Task: estimate the SevenNet-0 (machine-learned potential) result for CSi4Sn3 in R3m, #160.
Answer: polycrystalline shear modulus in the Voigt-Reuss-Hill approximation 10.43 GPa, VRH Young's modulus 29.42 GPa, C11 54.39 GPa, C12 46.74 GPa, C13 51.24 GPa and C33 125.5 GPa

Q: What does PET-MAD-S 1.6 (machine-learned potential) give for CdLa2Rh3 in R-3m, #166?
A: The polycrystalline shear modulus in the Voigt-Reuss-Hill approximation is 32.17 GPa, the VRH Young's modulus is 87.46 GPa, the C11 is 147.9 GPa, the C12 is 47.89 GPa, the C13 is 97.98 GPa and the C33 is 199.9 GPa.

Q: What does r²SCAN give for CsNa2SbSe4 in I-42m, #121?
A: The polycrystalline shear modulus in the Voigt-Reuss-Hill approximation is 8.16 GPa, the VRH Young's modulus is 21.37 GPa, the C11 is 38.49 GPa, the C12 is 17.68 GPa and the C13 is 11.11 GPa.

Q: What does EAM (force field) give for Fe5Ni6Pt in Immm, #71?
A: The polycrystalline shear modulus in the Voigt-Reuss-Hill approximation is 54.69 GPa, the VRH Young's modulus is 147.1 GPa, the Poisson's ratio (Voigt–Reuss–Hill average) is 0.345, the polycrystalline longitudinal sound velocity is 4.774 km/s, the shear sound speed (polycrystalline) is 2.324 km/s and the θD from elastic constants is 346.5 K.

Task: estimate the MACE-MPA-0 (machine-learned potential) result for La4SbSnTe2 in P2/m, #10.
Answer: polycrystalline shear modulus in the Voigt-Reuss-Hill approximation 25.35 GPa, VRH Young's modulus 64.53 GPa, Poisson's ratio (Voigt–Reuss–Hill average) 0.273, polycrystalline longitudinal sound velocity 3.614 km/s, shear sound speed (polycrystalline) 2.020 km/s and θD from elastic constants 204.4 K

Q: What does PET-OMat-S (machine-learned potential) give for InSc2Te in P63/mmc, #194?
A: The polycrystalline shear modulus in the Voigt-Reuss-Hill approximation is 21.51 GPa, the VRH Young's modulus is 57.77 GPa, the C11 is 73.29 GPa, the C12 is 52.01 GPa, the C13 is 53.04 GPa and the C33 is 94.31 GPa.

Q: What does SevenNet-0 (machine-learned potential) give for CsKSe in P4/nmm, #129?
A: The polycrystalline shear modulus in the Voigt-Reuss-Hill approximation is 5.64 GPa, the VRH Young's modulus is 14.87 GPa, the C11 is 18.59 GPa, the C12 is 8.25 GPa, the C13 is 11.15 GPa and the C33 is 30.29 GPa.

Task: estimate the MACE-MPA-0+D3(BJ) (machine-learned potential) result for BrClCsLiO8 in R3m, #160.
Answer: polycrystalline shear modulus in the Voigt-Reuss-Hill approximation 5.42 GPa, VRH Young's modulus 14.65 GPa, C11 26.95 GPa, C12 18.74 GPa, C13 10.67 GPa and C33 19.77 GPa